First-principles data

| Formula | System | Method | Remark | Result |
|---|---|---|---|---|
| dissociation of adsorbed CH₃NCHC into adsorbed CH₂NCHC and H on the Co/Si-terminated CoSi(100) surface | - | rev-vdW-DF2 | this method missed its lab check | activation barrier from the adsorbed reactant 1.33 eV |
| gas-phase dissociative ionization e⁻ + Fe(CO)3(NCMe) → Fe(CO)3 + MeCN⁺ + 2 e⁻ | NCMe: acetonitrile | r2SCAN-D4//ωB97X-D3(BJ) | not checked against measurements | thermochemical threshold energy at 0 K 13.08 eV |
| reaction Ru(dmbd)(CO)* → Ru(CO)* + dmbd* on Ru/Si-terminated CsCl-type RuSi(110) | dmbd: 2,3-dimethylbutadiene | RPBE//rev-vdW-DF2 | this method puts whole depositions too far uphill | reaction energy (each species adsorbed separately) 1.36 eV |
| Σ3 (110) twist grain boundary in CsCl-type NiAl | - | r2SCAN + Landauer transport | this method missed its lab check on pure metals' clean boundaries | specific resistance 0.463 fΩ m²; mean electron reflection probability 32.3 %; Landauer conductance per area 0.6972 ×10¹⁵ S/m² |